| crystal | space group | case | functional | remark | result |
|---|---|---|---|---|---|
| Rb₂TeBr₆ (rubidium hexabromotellurate(IV)) | #87 | (101) slab, 18.6 Å slab | HSEsol | - | theoretical direct gap Eg,dir 2.895 eV |
| PtS (platinous sulfide) | #84 | substitutional W impurity at the Pt site (site 3 of 3), sublattice concentration 1/16 | PBEsol | doubtful: the moment doesn't fit the electron count, so bands are partly filled on this k-mesh | net μ_spin per cell 3.628 μB; highest spin magnetic moment among all atomic sites 1.693 μB |
| V4 W1 | #166 | (112̄0) slab, 8.5 Å slab | r²SCAN | - | avg. NN distance rNN 2.502 Å; vertical distance between the film's topmost and bottommost nuclei 6.255 Å; shortest nearest-neighbor distance 2.475 Å |
| ordered Sn₀.₅Si₀.₅O₂ | #65 | neutral H interstitial defect, 24-atom simulation cell, with respect to the elemental phases | HSE06 | doubtful: it includes the strain energy of another functional's geometry | formation enthalpy 2.44 eV |
| Hf1 Ta5 W6 | #71 | - | HSE06 | doubtful: it includes the strain energy of another functional's geometry | enthalpy of formation -0.01 eV/atom |
| Cd1 Se3 Te3 Zn5 | #8 | substitutional Li impurity at the Zn site (site 3 of 5), sublattice concentration 1/15 | HSE06 | doubtful: it includes the strain energy of another functional's geometry | substitution energy 0.32 eV |
| Sr2CuFeO3S | P4/nmm | (100) surface, 5.8 Å film | PBEsol | - | work function Φ 3.32 eV |
| ordered Hg₀.₂Mg₀.₇Zn₀.₁Se₀.₂Te₀.₈ | #8 | - | HSE06 | - | theoretical Eg 1.47 eV |
| Tl2ReBr6 | C2/m | sheet, 1 layer | HSE06 | not the ground state | hole eff. mass (directional harmonic avg.) 1.171 m₀; highest spin magnetic moment among all atomic sites 2.626 μB |
| Co1 Ir1 | #141 | (001) slab, 3.7 Å slab | HSE06 | - | DOS within ~0.2 eV of EF 0.466 states/eV per atom; spin polarization near EF -43.76 %; highest spin magnetic moment among all atomic sites 2.225 μB |
| C2 Nb2 Zr1 | #71 | (100) slab, 8.1 Å slab | HSEsol | - | DOS within ~0.2 eV of EF 0.423 states/eV per atom |
| ordered SnCd₃Te₀.₅S₀.₅Se₃ | #38 | - | PET-OMAD-S (machine-learned potential) | - | bulk modulus 63 GPa |
| C1 N1 Nb1 Ta1 | #156 | substitutional Sb impurity at the Ta site (next to 6 C), sublattice concentration 1/12 | r²SCAN | - | lattice constant a 3.034 Å; unit cell dimension c 16.54 Å; mean dopant–neighbour distance over the 6 closest atoms 2.308 Å; relative variation of the volume per atom 0.998 % |
| Ni3 Rh1 | #194 | (101̄0) slab, 8.8 Å slab | PBEsol | - | theoretical Eg 0.00 eV |
| Ca5 Mn1 P4 | #8 | (010) slab, 6.1 Å slab | r²SCAN | not the ground state | work function Φ 3.33 eV |
| Hf4 Sc3 Zr4 | #71 | (110) slab, 7.7 Å slab | HSE03 | doubtful: it includes the strain energy of another functional's geometry | γ_surf 1.62 J/m^2 |
| TaNbVW | F-43m | - | PET-OMat-S (machine-learned potential) | without LO-TO splitting | ω_max(Γ) 230 1/cm |
| Fe3Co2Pt2Ni5 | Pmm2 | neutral Ni vacancy (site 2 of 5), 48-atom cell, from the pure elements | PBEsol | - | formation enthalpy 1.97 eV |
| Ge3 Ir4 Pb1 | #6 | - | LDA | - | theoretical Eg 0.00 eV |
| Sr3Mg3Ga8 | C2/m | Sn substituting for Ga (5-fold site), 1 in 16 | HSE06 | - | DOS within ~0.4 eV of EF 0.263 states/eV per atom |
| Ba2 Hf1 Nb1 O6 | #139 | - | r²SCAN | - | DOS within ~0.4 eV of EF 0.249 states/eV per atom |
| Fe3 Sn1 | #194 | substitutional Cr impurity at the Sn site, sublattice concentration 1/6 | r²SCAN | - | DOS within ~0.4 eV of EF 0.571 states/eV per atom; spin polarization near EF -19.09 %; net μ_spin per cell 49.23 μB; highest spin magnetic moment among all atomic sites 3.253 μB |
| Al1 Cu1 Hg2 Se4 | #82 | - | HSE06 | - | theoretical Eg 0.87 eV |
| Cl1 Sb1 Se1 | #166 | atomically thin sheet, 1L nanosheet | LDA | doubtful | electron affinity 5.59 eV |
| NaFeGe₂O₆ pyroxene | - | (001) slab, 5.3 Å slab | HSE06 | not the ground state | electron affinity 5.03 eV |
| Sr2Sc2Ag2Te3Se3 | Amm2 | - | HSE06 | - | theoretical Eg 1.37 eV |
| Hf3P | I-4 | - | PBEsol | - | enthalpy of formation -0.84 eV/atom |
| Fe2 Ga1 Ni1 | #139 | (100) slab, 3.5 Å slab | LDA | - | net magnetization 1.36 μB/atom |
| Fe1 Ru1 Zn6 | #63 | - | HSE12s | not the ground state | theoretical Eg 0.00 eV |
| YScSe2 | R3 | - | r²SCAN | - | lattice constant a 10.52 Å; unit cell dimension c 19.40 Å |
| Mg2NiIn8 | P4/mmm | neutral B interstitial, 33-atom cell, from the pure elements | LDA | doubtful: it includes the strain energy of another functional's geometry | formation enthalpy 1.80 eV |
| Mg3 Pt1 Si2 Y3 | #189 | neutral Pt on the Mg site, 27 atoms per supercell | OFR2 | - | DOS within ~0.4 eV of EF 0.430 states/eV per atom |